First-principles data

[r²SCAN] Hf2Ta2O9 (space group Ima2): self-trapping energy E_ST of a hole = 0.36 eV, depth of the hole polaron level = 1.21 eV
[r²SCAN] Rb16B8O21 (space group P1): self-trapping energy E_ST of a hole = 1.11 eV, depth of the hole polaron level = 2.51 eV
[r²SCAN] orthorhombic Ca3O5C (space group No. 62): self-trapping energy E_ST of a hole = 0.91 eV, depth of the hole polaron level = 2.17 eV
[r²SCAN] GaAl7N8 (space group Cm) (remark: no self-trapped carrier was found): self-trapping energy E_ST of a hole = 0.00 eV